Within r²SCAN+rVV10, a neutral Ni vacancy in Co2NiAl3 (P-3m1) (36-atom cell) (remark: doubtful) is found to have a total spin magnetic moment of the cell of 8.732 μ_B.

Within PBEsol, Rb incorporated on the Ca sublattice in rorisite (CaFCl) (P4/nmm, No. 129) (on 1 of 8 sublattice sites) is found to have a total spin magnetic moment of the cell of 0.999 μ_B and a largest single-site spin moment (m_max) of 0.169 μ_B.

N incorporated on the O sublattice (site 2 of 3) in ordered Ge0.25Si0.75O2 (C2/m, No. 12) (N doping level: 4.17%) was studied in PBEsol, where its total spin magnetic moment of the cell equals 1 μ_B and its largest single-site spin moment (m_max) equals 0.541 μ_B.

Bi incorporated on the Ti sublattice in ordered SrHf0.5Ti0.5O3 (I4/m, No. 87) (on 1 of 4 sublattice sites) was studied in LDA+U (remark: doubtful), where its total spin magnetic moment of the cell equals 0.073 μ_B and its largest single-site spin moment (m_max) equals 0.015 μ_B.

Within LDA, Pb substituting for In in InGaSe2 (P-3m1) (1 in 8) (remark: doubtful) is found to have a total spin magnetic moment of the cell of 0.493 μ_B and a largest single-site spin moment (m_max) of 0.076 μ_B.

Br incorporated on the Te sublattice (site 1 of 2) in ordered W0.25Mo0.75Se1.5Te0.5 (P3m1, No. 156) (on 1 of 6 sublattice sites) was studied in PBE+D3(BJ) (remark: doubtful), where its total spin magnetic moment of the cell equals 0.250 μ_B and its largest single-site spin moment (m_max) equals 0.059 μ_B.

Within LDA, C incorporated on the N sublattice (site 1 of 6) in In2AlN3 (P3m1, No. 156) (C doping level: 16.7%) (remark: doubtful) is found to have a total spin magnetic moment of the cell of 0.318 μ_B and a largest single-site spin moment (m_max) of 0.271 μ_B.

Within r²SCAN, Al substituting for Zn (next to 3 S and 1 Se) in Zn2SeS (P3m1) (1 in 16) (remark: doubtful) is found to have a total spin magnetic moment of the cell of 0.233 μ_B and a largest single-site spin moment (m_max) of 0.020 μ_B.

A neutral Ta vacancy in ferroelectric LiTaO3 (R3c) (40-atom cell) was studied in PBEsol, where its total spin magnetic moment of the cell equals 4.998 μ_B and its largest single-site spin moment (m_max) equals 0.822 μ_B.

Within LDA, a neutral Te vacancy (next to 3 Y) in Ge2Y2Te5 (P-3m1) (36-atom cell) (remark: doubtful) is found to have a total spin magnetic moment of the cell of 0.000 μ_B.

C incorporated on the N sublattice in aluminum nitride (on 1 of 18 sublattice sites) was studied in PW91 (remark: doubtful), where its total spin magnetic moment of the cell equals 1 μ_B.

Within PBEsol, a neutral F vacancy (7-fold site) in CaHfO2F2 (R3m) (24-atom cell) (remark: doubtful) is found to have a total spin magnetic moment of the cell of 0.123 μ_B and a largest single-site spin moment (m_max) of 0.019 μ_B.

Ti incorporated on the Sb sublattice (next to 2 S, 2 Se and 1 Te) in AsSb3STe2Se3 (Cm, No. 8) (on 1 of 9 sublattice sites) was studied in r²SCAN, where its total spin magnetic moment of the cell equals 1 μ_B and its largest single-site spin moment (m_max) equals 0.747 μ_B.

Within PBE, N incorporated on the O sublattice (4-fold site) in Ni3SO6 (R3, No. 146) (on 1 of 24 sublattice sites) (remark: not the ground state) is found to have a total spin magnetic moment of the cell of 23 μ_B and a largest single-site spin moment (m_max) of 1.577 μ_B.

The neutral Sr vacancy (6-fold site) in palmierite-type Sr3P2O8 (calculated in a cell of 52 atoms) was studied in PBEsol, where its total spin magnetic moment of the cell equals 1.999 μ_B and its largest single-site spin moment (m_max) equals 0.109 μ_B.

Within LDA, Nb substituting for Hf (site 2 of 2) in Hf2ZrS3Se3 (P3m1) (12.5% Nb) is found to have a total spin magnetic moment of the cell of 1 μ_B and a largest single-site spin moment (m_max) of 0.475 μ_B.